## ordered Na$_{0.5}$Li$_{2.5}$Sb (P3m1)
PET-OMat-S+D3(BJ) (machine-learned potential) results
single-crystal elastic constant C44: 15.27 GPa
ν$_{VRH}$: 0.188
longitudinal acoustic velocity (polycrystalline average): 4.358 km/s
polycrystalline shear wave velocity: 2.702 km/s
θ$_D$ from the mean sound velocity: 327.6 K

## NbTi$_4$N$_5$ (C2/m), ε$_{biax}$ = -1% in the (010) plane
r2SCAN meta-GGA results
d$_{max}$ from Ti to its first coordination shell: 2.136 Å
ε$_{zz}$ (z normal to the (010) plane): 0.747 %

## ordered In$_{0.4}$Ga$_{0.6}$N (C2), -3% uniaxial deformation along [010]
DFT (PBEsol) results
unit cell dimension a: 10.54 Å
b lattice parameter: 4.556 Å
lattice constant c: 7.463 Å
volumetric mass density: 6.623 g/cm3
average nearest-neighbor distance: 1.987 Å
d$_{min}$(Ga–first shell): 1.943 Å

## ordered Si$_{0.5}$Ge$_{0.5}$ (Cm)
DFT (PBEsol) results
calculated band gap: 0.54 eV
expt.: Si0.5Ge0.5 (alloy, amorphous): optical gap = 1.43 eV (film, hydrogenated a-Si,Ge:H, about 50 at.% Ge, magnetron sputtered, Tauc plot)

## RuNiGe2 (P21)
DFT (PBE) results
remark: doubtful: it includes the strain energy of another functional's geometry
formation energy from the elements: -0.25 eV per atom

## CdAl2O4 (Fd-3m), on the lattice of ZnAl2O4
DFT (PBE) results
average nearest-neighbor distance: 1.918 Å
average Cd-site bond length (4 nearest neighbors): 2.052 Å

## Ba4CrMo2O12 (R-3m)
PBE+U results
magnetic moment per atom: 0.10 μB per atom

## BaCaZr2O6 (Amm2)
r2SCAN meta-GGA results
remark: doubtful: it includes the strain energy of another functional's geometry
formation energy from the elements: -3.55 eV per atom

## Ni$_2$La$_3$ (R$\bar{3}$)
r2SCAN meta-GGA results
formation energy from the elements: -0.23 eV per atom

## GeSc$_2$Se$_2$Te$_2$ (I$\bar{4}$m2), ε$_{biax}$ = -2.4% in the (001) plane
PET-OMat-S (machine-learned potential) results
mean atomic volume: 25.4 Å³/atom

## CdZnSSe (P3m1), +2% biaxial strain in the (0001) plane
PET-OMat-S (machine-learned potential) results
strain energy: 5.563 meV per atom
avg. in-plane stress (+ = tension): 1.742 GPa

## CuAu-ordered GaP$_{0.5}$As$_{0.5}$, -0.5% uniaxial deformation along [001]
DFT (PBEsol) results
remark: doubtful
static dielectric constant κ: 14.2

## ScYSi (I4/mmm)
DFT (PBE) results
lowest Γ-point phonon frequency excluding acoustic modes (imaginary reported as negative): 112.4 1/cm

## ReTiSe$_4$ (P$\bar{6}$m2)
PBE+D3(BJ) results
formation energy from the elements: -0.57 eV per atom

## rock-salt TiC (Fm-3m)
WC results
density of electronic states g(E) within roughly 0.2 eV on either side of the Fermi level: 0.150 states/eV per atom
average v$_F$: 5.614 10⁵ m/s
polycrystalline shear modulus in the Voigt-Reuss-Hill approximation: 191.4 GPa
polycrystalline Young's modulus (Hill): 463.8 GPa
single-crystal elastic constant C11: 553.3 GPa
single-crystal elastic constant C12: 124.8 GPa
expt.: shear modulus = 186 GPa (face centered cubic), Young's modulus = 451 GPa (NaCl type, 298 K), C11 = 500 GPa (cubic, single crystal, 298 K), C12 = 113 GPa (NaCl structure)

## GaMn$_2$Si (Pmn2$_1$), spin-polarized, FM
DFT (PBE) results
calculated band gap: 0.00 eV